Calculated properties

Calculations on Ag6 Bi1 Sn1 in P-6m2 with r2SCAN yield an optical reflectivity R at 450 nm of 67 %, an optical reflectivity R at 550 nm of 65 %, an optical reflectivity R at 633 nm of 68 % and an optical reflectivity R at 650 nm of 69 %. With r2SCAN, we obtain for Ag11 Ba3 in Immm an optical reflectivity R at 450 nm of 58 %, an optical reflectivity R at 550 nm of 60 %, an optical reflectivity R at 633 nm of 63 % and an optical reflectivity R at 650 nm of 65 %. With r2SCAN, we obtain for P1 Pd5 V1 in P4/mmm an optical reflectivity R at 450 nm of 58 %, an optical reflectivity R at 550 nm of 62 %, an optical reflectivity R at 633 nm of 59 % and an optical reflectivity R at 650 nm of 59 %. With r²SCAN+rVV10, we obtain for In2Te3 in C2/m an optical reflectivity R at 450 nm of 45 %, an optical reflectivity R at 550 nm of 42 %, an optical reflectivity R at 633 nm of 39 % and an optical reflectivity R at 650 nm of 39 %. With r2SCAN, we obtain for Bi1 Ga1 In5 in P4/mmm an optical reflectivity R at 450 nm of 81 %, an optical reflectivity R at 550 nm of 82 %, an optical reflectivity R at 633 nm of 84 % and an optical reflectivity R at 650 nm of 84 %. Calculations on Pt2HfGa in P63/mmc with r2SCAN yield an optical reflectivity R at 450 nm of 39 %, an optical reflectivity R at 550 nm of 35 %, an optical reflectivity R at 633 nm of 41 % and an optical reflectivity R at 650 nm of 43 %. With r2SCAN, we obtain for Ca3 Pd1 Pt8 in R3m an optical reflectivity R at 450 nm of 56 %, an optical reflectivity R at 550 nm of 63 %, an optical reflectivity R at 633 nm of 64 % and an optical reflectivity R at 650 nm of 64 %. Calculations on Y3Mg2Ag in P4/mmm with r2SCAN yield an optical reflectivity R at 450 nm of 47 %, an optical reflectivity R at 550 nm of 52 %, an optical reflectivity R at 633 nm of 53 % and an optical reflectivity R at 650 nm of 53 %. With r2SCAN, we obtain for Hf3 Ir2 Rh1 in P4/mmm an optical reflectivity R at 450 nm of 35 %, an optical reflectivity R at 550 nm of 45 %, an optical reflectivity R at 633 nm of 62 % and an optical reflectivity R at 650 nm of 63 %. With r2SCAN, we obtain for Ga2 In7 in P-31m an optical reflectivity R at 450 nm of 86 %, an optical reflectivity R at 550 nm of 86 %, an optical reflectivity R at 633 nm of 76 % and an optical reflectivity R at 650 nm of 75 %. With r2SCAN, we obtain for Ti2PtAgAl2 in P-6m2 an optical reflectivity R at 450 nm of 45 %, an optical reflectivity R at 550 nm of 52 %, an optical reflectivity R at 633 nm of 54 % and an optical reflectivity R at 650 nm of 54 %. Calculations on Ag2 Pd8 Sc1 in C2/m with r2SCAN yield an optical reflectivity R at 450 nm of 58 %, an optical reflectivity R at 550 nm of 61 %, an optical reflectivity R at 633 nm of 61 % and an optical reflectivity R at 650 nm of 61 %. Calculations on Pd8Sb2Te in C2/m with r2SCAN yield an optical reflectivity R at 450 nm of 44 %, an optical reflectivity R at 550 nm of 48 %, an optical reflectivity R at 633 nm of 54 % and an optical reflectivity R at 650 nm of 55 %. Calculations on La1 Ni1 Sb1 in P-6m2 with r2SCAN yield an optical reflectivity R at 450 nm of 34 %, an optical reflectivity R at 550 nm of 40 %, an optical reflectivity R at 633 nm of 39 % and an optical reflectivity R at 650 nm of 40 %. With r2SCAN, we obtain for Al6 Cu1 Ru5 in Immm an optical reflectivity R at 450 nm of 43 %, an optical reflectivity R at 550 nm of 44 %, an optical reflectivity R at 633 nm of 45 % and an optical reflectivity R at 650 nm of 45 %. With r2SCAN, we obtain for Ag1 Au1 Ca1 Zn2 in Imm2 an optical reflectivity R at 450 nm of 73 %, an optical reflectivity R at 550 nm of 75 %, an optical reflectivity R at 633 nm of 81 % and an optical reflectivity R at 650 nm of 81 %. Calculations on La2PdGe3 in Pmm2 with r2SCAN yield an optical reflectivity R at 450 nm of 47 %, an optical reflectivity R at 550 nm of 50 %, an optical reflectivity R at 633 nm of 50 % and an optical reflectivity R at 650 nm of 50 %. Calculations on Ba1 In4 La1 Pd2 in Amm2 with r2SCAN yield an optical reflectivity R at 450 nm of 56 %, an optical reflectivity R at 550 nm of 55 %, an optical reflectivity R at 633 nm of 54 % and an optical reflectivity R at 650 nm of 53 %. Calculations on Y2Ni4AlGe3 in P-4m2 with r2SCAN yield an optical reflectivity R at 450 nm of 41 %, an optical reflectivity R at 550 nm of 43 %, an optical reflectivity R at 633 nm of 52 % and an optical reflectivity R at 650 nm of 53 %. With r²SCAN+rVV10, we obtain for Se5 Te1 Y5 in C2/m an optical reflectivity R at 450 nm of 16 %, an optical reflectivity R at 550 nm of 8 %, an optical reflectivity R at 633 nm of 11 % and an optical reflectivity R at 650 nm of 14 %. Calculations on Pd4 Sb1 in I4/m with r2SCAN yield an optical reflectivity R at 450 nm of 49 %, an optical reflectivity R at 550 nm of 57 %, an optical reflectivity R at 633 nm of 59 % and an optical reflectivity R at 650 nm of 60 %. With r2SCAN, we obtain for L21 SmAu2In an optical reflectivity R at 450 nm of 45 %, an optical reflectivity R at 550 nm of 72 %, an optical reflectivity R at 633 nm of 78 % and an optical reflectivity R at 650 nm of 79 %. Calculations on Au4 In1 Sc3 in P4/mmm with r2SCAN yield an optical reflectivity R at 450 nm of 40 %, an optical reflectivity R at 550 nm of 43 %, an optical reflectivity R at 633 nm of 49 % and an optical reflectivity R at 650 nm of 50 %. Calculations on Mg2RuSi in P63/mmc with r2SCAN yield an optical reflectivity R at 450 nm of 46 %, an optical reflectivity R at 550 nm of 48 %, an optical reflectivity R at 633 nm of 54 % and an optical reflectivity R at 650 nm of 54 %. Calculations on C2 Sb1 Se1 Zr4 in P-6m2 with r2SCAN yield an optical reflectivity R at 450 nm of 41 %, an optical reflectivity R at 550 nm of 50 %, an optical reflectivity R at 633 nm of 52 % and an optical reflectivity R at 650 nm of 52 %. With r2SCAN, we obtain for Cu1 Pd1 Sr1 in Imma an optical reflectivity R at 450 nm of 51 %, an optical reflectivity R at 550 nm of 55 %, an optical reflectivity R at 633 nm of 54 % and an optical reflectivity R at 650 nm of 53 %. With r²SCAN+rVV10, we obtain for SmAuSb2 in P4/nmm an optical reflectivity R at 450 nm of 57 %, an optical reflectivity R at 550 nm of 55 %, an optical reflectivity R at 633 nm of 54 % and an optical reflectivity R at 650 nm of 53 %. With r2SCAN, we obtain for C1 S1 Sc1 Zr1 in P-3m1 an optical reflectivity R at 450 nm of 37 %, an optical reflectivity R at 550 nm of 34 %, an optical reflectivity R at 633 nm of 36 % and an optical reflectivity R at 650 nm of 35 %. With r2SCAN, we obtain for Ag2 Ba1 Mg10 in Fmmm an optical reflectivity R at 450 nm of 76 %, an optical reflectivity R at 550 nm of 78 %, an optical reflectivity R at 633 nm of 79 % and an optical reflectivity R at 650 nm of 79 %. Calculations on Cu1 Mg2 Pt3 Si4 in P-4m2 with r2SCAN yield an optical reflectivity R at 450 nm of 44 %, an optical reflectivity R at 550 nm of 59 %, an optical reflectivity R at 633 nm of 68 % and an optical reflectivity R at 650 nm of 69 %. With r2SCAN, we obtain for Au2 Zn5 in C2/c an optical reflectivity R at 450 nm of 67 %, an optical reflectivity R at 550 nm of 72 %, an optical reflectivity R at 633 nm of 78 % and an optical reflectivity R at 650 nm of 79 %. With r2SCAN, we obtain for Nb6MoCo in I4/mmm an optical reflectivity R at 450 nm of 59 %, an optical reflectivity R at 550 nm of 63 %, an optical reflectivity R at 633 nm of 65 % and an optical reflectivity R at 650 nm of 65 %.